r²SCAN run on trigonal Pb2Cu2Ca3As4 in P-3m1 finished: net magnetic moment μ = 0.00 μB per atom
HSE06+D3 run on wurtzite-stannite Cu2ZnGeS4 in Pmn21 finished: net magnetic moment μ = 0.00 μB per atom
r²SCAN run on CuMg2InS4 in I-42m finished: net magnetic moment μ = 0.00 μB per atom
r²SCAN run on Y3Ni6Cu2 in Im-3m finished: net magnetic moment μ = 0.00 μB per atom
r²SCAN run on tetragonal Mn4HfP2 in P42/mnm finished: net magnetic moment μ = 0.00 μB per atom
r²SCAN run on trigonal NiAs2O6 in P-31m finished: net magnetic moment μ = 0.00 μB per atom
r2SCAN+U run on tetragonal Cr2TeO6 in P42/mnm finished: net magnetic moment μ = 0.00 μB per atom
r²SCAN run on cubic Pd6Ca5Ge6 in Im-3m finished: net magnetic moment μ = 0.00 μB per atom
r²SCAN run on cubic GaPdNb6 in Pm-3 (remark: the magnetic order is undecided) finished: net magnetic moment μ = 0.21 μB per atom
r²SCAN run on tetragonal Al2PdTc in P4/mmm (remark: the magnetic order is undecided) finished: net magnetic moment μ = 0.07 μB per atom
r²SCAN run on CeAsO in I4/mmm (remark: the magnetic order is undecided) finished: net magnetic moment μ = 0.24 μB per atom
r2SCAN+U run on trigonal BaCo2P2O8 in P-3 finished: net magnetic moment μ = 0.00 μB per atom